DFT results

formula, space group, case, method, D(E) averaged from about 0.2 eV below to about 0.2 eV above EF [states/eV per atom], E_strain [meV atom⁻¹], uniaxial stress (tension positive) [GPa]
Cs3Bi2, C2/c, +1% uniaxial strain along [100], PBEsol, 1.167, 0.103, 0.097